Simulation summary

- Cd₅Hg₅S₂Se₈ [Cm, monoclinic]: DFT-PBE ⟨dNN⟩ (Hg site, 4-fold coordination) 2.689 angstrom
- PbHg₃Se₂Te₂ [Pm, monoclinic]: DFT-PBE ⟨dNN⟩ (Hg site, 4-fold coordination) 2.819 angstrom
- MgHg₃S₄ [Pm, monoclinic]: DFT-r2SCAN ⟨dNN⟩ (Hg site, 4-fold coordination) 2.567 angstrom
- Hg₃Zn₂S₃Se₂ [Cm, monoclinic]: DFT-r2SCAN ⟨dNN⟩ (Hg site, 4-fold coordination) 2.607 angstrom
- Cd₃Hg₃SeTe₅ [Cm, monoclinic]: DFT-PBEsol ⟨dNN⟩ (Hg site, 4-fold coordination) 2.782 angstrom
- Cd6HgSeTe6 [Cm]: DFT-r2SCAN ⟨dNN⟩ (Hg site, 4-fold coordination) 2.838 angstrom
- HgGaS₂ [P-6m2, hexagonal]: PBE+D3(BJ) (remark: doubtful) ⟨dNN⟩ (Hg site, 4-fold coordination) 2.573 angstrom
- Hg4SSe3 [Pm]: DFT-PBEsol ⟨dNN⟩ (Hg site, 4-fold coordination) 2.635 angstrom
- ZnHg₃S₄ [Cm, monoclinic]: DFT-PBEsol ⟨dNN⟩ (Hg site, 4-fold coordination) 2.542 angstrom
- HgMnTe2 [Cm]: DFT-PBEsol ⟨dNN⟩ (Hg site, 4-fold coordination) 2.805 angstrom
- CdHgS₂ [Cm, monoclinic]: DFT-PBEsol ⟨dNN⟩ (Hg site, 4-fold coordination) 2.547 angstrom
- Mg₃CdHg₂Te₆ [Pm, monoclinic]: DFT-PBE ⟨dNN⟩ (Hg site, 4-fold coordination) 2.869 angstrom